Calculated properties

[LDA on r2SCAN+rVV10 geometries] a shorted capacitor of polar (Pca21) Hf0.5Zr0.5O2 (001) between O-ended RuO2(100) electrodes, 8 cation planes thick, ordered alloy, rutile RuO2 strained to fit the film, abrupt single-domain model, polarization counted from cubic fluorite, with 1/2 H added for each outermost cation at its top interface, polarized away from the top interface (remark: not checked against measurements; an energy is sensitive to spin; the reference film became distorted at an interface; includes any change in the interface's reconstruction): energy change from the stoichiometric interface (relative to H2 at 0 K, uncorrected) = -1.51 eV per H added